First-principles data

Within r2SCAN+rVV10, Cs2NaBiI6 (I4/m) is found to have a ρ of 4.65 g cm⁻³, an energy relative to the most stable decomposition products of 17 meV/atom and a cohesive energy per atom of 2.61 eV atom⁻¹.
AlMoF6 (Fm-3m) was studied in DFT (r2SCAN), where its ρ equals 3.45 g cm⁻³, its energy relative to the most stable decomposition products equals 32 meV/atom and its cohesive energy per atom equals 5.01 eV atom⁻¹.
Ti2Si (I4/mcm) was studied in DFT (PBE), where its ρ equals 4.39 g cm⁻³, its energy relative to the most stable decomposition products equals 5 meV/atom, its cohesive energy per atom equals 5.72 eV atom⁻¹ and its density of states at the Fermi level equals 0.49 per eV per atom.
Within r2SCAN+rVV10, Tl2WBr6 (I4/m) is found to have a ρ of 6.56 g cm⁻³, an energy relative to the most stable decomposition products of -31 meV/atom and a cohesive energy per atom of 3.21 eV atom⁻¹.
Zn2TeS (Pmc21) was studied in r2SCAN+rVV10, where its ρ equals 5.14 g cm⁻³, its energy relative to the most stable decomposition products equals 49 meV/atom and its cohesive energy per atom equals 2.94 eV atom⁻¹.
PmMg4Zn2 (Fmmm) was studied in DFT (r2SCAN), where its ρ equals 4.16 g cm⁻³, its energy relative to the most stable decomposition products equals 78 meV/atom and its density of states at the Fermi level equals 0.55 per eV per atom.
NdCd2 (Fd-3m) was studied in DFT (PBE), where its ρ equals 7.97 g cm⁻³, its energy relative to the most stable decomposition products equals 43 meV/atom and its density of states at the Fermi level equals 0.81 per eV per atom.
CsTlCr2Cl6 (Cc) was studied in r2SCAN+U+rVV10, where its ρ equals 4.23 g cm⁻³.